Calculated properties

rev-vdW-DF2 gives a substitutional Hg impurity at the Ga site (Hg_Ga) in Ti₃Ga₂O (P4₁32, no. 213) (substitution level 1/8) a DOS within ~0.4 eV of EF of 0.574 states/eV per atom.
GFN1-xTB (tight binding) predicts that zirconium monosulfide (P4/nmm, no. 129) has a DOS within ~0.4 eV of EF of 3.406 states/eV per atom.
WC predicts that Ag₇InSn₂ (C2/m, no. 12) has a DOS within ~0.4 eV of EF of 0.306 states/eV per atom.
BLYP predicts that a neutral Rh vacancy in Mg2TiRh4In (P4/mmm) (32-atom cell) has a DOS within ~0.4 eV of EF of 0.320 states/eV per atom.
HSE06 gives a neutral Al antisite on the Mg site (Al_Mg) in MgNi₂Al (Fm3̄m, no. 225) (32 atoms/cell) a DOS within ~0.4 eV of EF of 0.405 states/eV per atom.
r²SCAN+rVV10 gives a neutral Zn antisite on the Pt site (Zn_Pt) (site 2 of 5) in Pt₁₂AgZn₃ (P4/mmm, no. 123) (32 atoms/cell) a DOS within ~0.4 eV of EF of 0.704 states/eV per atom.
HSE06 gives Ba₂Au₃Zn₄Sn (C222, no. 21) a DOS within ~0.4 eV of EF of 0.414 states/eV per atom.
r2SCAN gives a substitutional Sc impurity at the Co site (Sc_Co) in cobalt distannide (I4/mcm, no. 140) (substitution level 1/8) a DOS within ~0.4 eV of EF of 0.575 states/eV per atom.
r²SCAN+rVV10+SOC gives a substitutional As impurity at the Si site (As_Si) in Mn5Si3-type Zr₅Si₃ (substitution level 1/12) a DOS within ~0.4 eV of EF of 0.499 states/eV per atom.
PBEsol gives a neutral Sc antisite on the Ti site (Sc_Ti) in ScTiMn₄ (F4̄3m, no. 216) (24 atoms/cell) a DOS within ~0.4 eV of EF of 1.236 states/eV per atom, an electron spin polarization in an energy window around EF of 14.38 %, a total magnetic moment per cell of 4.575 μB and a maximum spin magnetic moment on a single atom of 0.334 μB.
MS-PBEl predicts that TiIrO4 (I41md) (remark: doubtful: the average over energy may be far from the value at the Fermi level itself, and can even change the other way) has a DOS within ~0.4 eV of EF of 0.416 states/eV per atom.
r2SCAN predicts that a substitutional Lu impurity at the Y site (Lu_Y) (next to 12 Si) in Y₂RhSi₃ (P6₃/mmc, no. 194) (substitution level 1/8) has a DOS within ~0.4 eV of EF of 0.289 states/eV per atom.
rev-vdW-DF2 gives Bi substituting for S (site 4 of 4) in TaWS4 (R3m) (1 in 16) a DOS within ~0.4 eV of EF of 0.274 states/eV per atom.
MS0 predicts that Nb10FeCo (I4/mmm) has a DOS within ~0.4 eV of EF of 1.031 states/eV per atom, an electron spin polarization in an energy window around EF of 10.51 % and a maximum spin magnetic moment on a single atom of 1.579 μB.
HSE06 predicts that a neutral Te vacancy (site 1 of 5) in La4BiTe7 (P-4m2) (24-atom cell) has a DOS within ~0.4 eV of EF of 0.197 states/eV per atom.
EV93 predicts that Co substituting for Al in MnAl (Pm-3m) (1 in 16) has a DOS within ~0.4 eV of EF of 0.772 states/eV per atom, an electron spin polarization in an energy window around EF of -25.99 %, a total magnetic moment per cell of 48.12 μB and a maximum spin magnetic moment on a single atom of 3.025 μB.